the cubic K<sub>2</sub>S(111)/cubic BeSe(110) heterointerface was studied in r2SCAN+rVV10 with HSE06 band edges, where its valence band offset ΔE<sub>v</sub> (positive if lower in the substrate) equals 2.10 eV and its conduction band offset ΔE<sub>c</sub> (positive if lower in the substrate) equals 2.12 eV.

Within r2SCAN+rVV10 with HSE06 band edges, a film of I41/amd TiO2 (112) on I-42m Cu2ZnGeS4 (001) is found to have a valence band offset ΔE<sub>v</sub> (positive if lower in the substrate) of -2.71 eV and a conduction band offset ΔE<sub>c</sub> (positive if lower in the substrate) of -0.780 eV.